First-principles data

* Ni7Ge in P-6m2, +3.6% biaxial strain in the (0001) plane: DFT-r2SCAN (remark: doubtful) E_strain 29.09 meV/atom, average in-plane stress (tensile positive) 11.26 GPa
* titania(B) in C2/m, +1% uniaxial strain along [100]: DFT-r2SCAN E_strain 0.712 meV/atom, uniaxial tensile stress (negative in compression) 2.114 GPa
* ilmenite-type zinc metatitanate, +0.5% uniaxial strain along [0001]: rigid-ion Morse (force field) E_strain 0.204 meV/atom, uniaxial tensile stress (negative in compression) 1.224 GPa
* BaMgAgGa in R3m, +1.2% uniaxial strain along [0001]: DFT-PBEsol (remark: doubtful) E_strain 0.510 meV/atom
* MgGa2HfO6 in R3, +1.5% uniaxial strain along [0001]: MACE-MPA-0+D3(BJ) (machine-learned potential) E_strain 1.546 meV/atom, uniaxial tensile stress (negative in compression) 3.124 GPa
* La2AgAs2O in C2/m, +1.6% uniaxial strain along [001]: DFT-PBEsol E_strain 0.839 meV/atom, uniaxial tensile stress (negative in compression) 0.838 GPa
* WTi3O8 in Immm, +2.4% biaxial strain in the (001) plane: MACE-MPA-0 (machine-learned potential) E_strain 16.45 meV/atom, average in-plane stress (tensile positive) 9.380 GPa
* SrZn3Ga in I4mm, +0.75% biaxial strain in the (110) plane: PET-OMAD-S (machine-learned potential) E_strain 0.558 meV/atom, average in-plane stress (tensile positive) 0.607 GPa
* Sr2PbB3P3O15 in C2, +2% uniaxial strain along [100]: DFT-r2SCAN E_strain 1.762 meV/atom, uniaxial tensile stress (negative in compression) 2.666 GPa
* DyAgCu4 in F-43m, +1% biaxial strain in the (111) plane: PET-OMat-S (machine-learned potential) E_strain 1.229 meV/atom, average in-plane stress (tensile positive) 1.295 GPa
* ZrCu2Sn in P63/mmc, -1.2% biaxial strain in the (0001) plane: PET-OMat-S (machine-learned potential) E_strain 3.589 meV/atom, average in-plane stress (tensile positive) -2.817 GPa
* InGa2P2Sb in Imm2, +1.5% biaxial strain in the (010) plane: DFT-r2SCAN E_strain 4.634 meV/atom, average in-plane stress (tensile positive) 2.049 GPa
* h-zirconium ruthenium phosphide in P-62m, -0.5% biaxial strain in the (11-20) plane: DFT-PBEsol E_strain 0.905 meV/atom, average in-plane stress (tensile positive) -1.971 GPa
* NbTe4 (niobium tetratelluride) in P4/mcc, -1.5% biaxial strain in the (100) plane: DFT-r2SCAN E_strain 4.330 meV/atom, average in-plane stress (tensile positive) -1.530 GPa
* Rh8Ge in I4/mmm, -3% biaxial strain in the (110) plane: DFT-r2SCAN (remark: doubtful) E_strain 23.08 meV/atom
* hcp Ru in P63/mmc, +1.6% biaxial strain in the (0001) plane, other dimensions held: GFN1-xTB (tight binding) E_strain 11.56 meV/atom, average in-plane stress (tensile positive) 7.326 GPa
* C10H7N3 in P-1, +1.2% biaxial strain in the (010) plane: rVV10 E_strain 0.200 meV/atom, average in-plane stress (tensile positive) 0.269 GPa
* Ru4Pd4Ni in I4/mmm, +3% uniaxial strain along [001]: MACE-MPA-0 (machine-learned potential) E_strain 7.653 meV/atom, uniaxial tensile stress (negative in compression) 5.801 GPa
* Cu3Ag3In2 in R-3m, +1.5% biaxial strain in the (10-10) plane: DFT-r2SCAN (remark: doubtful) E_strain 1.605 meV/atom
* Pb5S2SeTe2 in I4mm, +1.6% biaxial strain in the (110) plane: DFT-PBEsol E_strain 4.515 meV/atom, average in-plane stress (tensile positive) 1.486 GPa
* H3GaNF3 in Aem2, +2.25% biaxial strain in the (010) plane: WC E_strain 2.174 meV/atom, average in-plane stress (tensile positive) 1.671 GPa
* Sn8Ge7Si in P3m1, +1.5% biaxial strain in the (11-20) plane, other dimensions held: PET-OMat-S (machine-learned potential) E_strain 4.337 meV/atom, average in-plane stress (tensile positive) 1.499 GPa
* BaNiO3 (barium nickelate) in P63mc, +0.75% biaxial strain in the (0001) plane: BEEF-vdW E_strain 0.605 meV/atom, average in-plane stress (tensile positive) 1.284 GPa
* Bi2InS4I in C2/m, +3% biaxial strain in the (001) plane, other dimensions held: PET-MAD-S 1.6 (machine-learned potential) E_strain 13.49 meV/atom, average in-plane stress (tensile positive) 2.467 GPa